Computed values

Compound	Case	Functional	Remark	Result
bare, unpassivated (001) surface of the monoclinic polymorph of HfO2	C atom (in C4F4; bonded to 2 C, and to Hf of the surface) of reacted hexafluorobutadiene (split into C4F4 (on Hf and O) and 2 × F (on Hf)), adsorption density 0.95 nm⁻²	HSE06 ΔSCF on r2SCAN+rVV10 geometries	its lab check passed, but had no case like this; the surface is metastable, as it has a lower form; other products may be lower; less sure, as electrons probably drifted into a level that the hole pulls down	C 1s core ionization energy (relative to the vacuum level of the surface with no adsorbate, calibrated using one experimental peak) 290.27 eV
hydroxylated (001) surface of monoclinic ZrO2 with 7.5 bridging OH groups per nm²	C atom (in C9H24N3Zr; bonded to 2 H, N and C; one of 3 alike) of the adsorbed product of the step O-H* + Zr(NEtMe)4 → O-Zr(NEtMe)3* + HNEtMe, adsorption density 0.93 nm⁻²	PBEsol ΔSCF on r2SCAN+rVV10 geometries	its lab check passed, but had no case like this; the product may have lower forms	C 1s core ionization energy (relative to the vacuum level of the surface with no adsorbate, calibrated using one experimental peak) 290.42 eV
(0001)-oriented α-Al2O3 with its surface hydroxylated to 15.3 bridging OH per nm²	C atom (in a molecule with no bond to the surface; bonded to 3 H and C) of intact adsorbed BuNH2, adsorption density 0.73 nm⁻²	PBEsol ΔSCF on r2SCAN+rVV10 geometries	-	C 1s core ionization energy (relative to the vacuum level of the surface with no adsorbate, calibrated using one experimental peak) 289.70 eV
(101)-oriented α-cristobalite SiO2 with a single-silanol surface concentration of 4.9 × 10¹⁴ cm⁻²	C atom (in a molecule with no bond to the surface; bonded to 3 H and N; one of 3 alike) of intact adsorbed AlH3(NMe3), adsorption density 0.61 nm⁻²	r2SCAN ΔSCF on r2SCAN+rVV10 geometries	its lab check passed, but had no case like this	C 1s core ionization energy (relative to the vacuum level of the surface with no adsorbate, calibrated using one experimental peak) 292.11 eV
0.25 ML O(hcp)/Ru(0001)-(2×2)	C atom (bonded to 3 H and N; C-N 1.47 Å; one of 3 alike) of intact adsorbed SiH2(NMe2)2, adsorption density 0.99 nm⁻²	PBEsol ΔSCF on r2SCAN+rVV10 geometries	its lab check passed, but had no case like this; at best metastable, as a reacted form is lower; a bond of the surface opens	BE(C 1s) relative to the Fermi edge with single-line experimental calibration 284.75 eV